Calculated properties

Compound & Symmetry & System & Method & Remark & E_form [eV] \\
\hline
monoclinic sodium hydroxide & #11 & neutral point defect Va(O), 24-atom supercell, elemental reference states & PBE+D3(BJ) & doubtful: it includes the strain energy of another functional's geometry & 3.69 \\
alpha-H₂LiN & - & neutral point defect Va(Li) (14-fold site), 32-atom supercell, elemental reference states & PET-OMat-S+D3(BJ) (machine-learned potential) & - & 3.21 \\